Simulation summary

Compound; Symmetry; Theory; Shear modulus [GPa]; Young's modulus [GPa]; Poisson ratio; Density [g/cm³]; Hydrostatic bulk modulus [GPa]; Universal anisotropy index
Ca3RhC4; C2/m; r²SCAN; 31.6; 82.8; 0.31; 3.51; 71.1; 5.4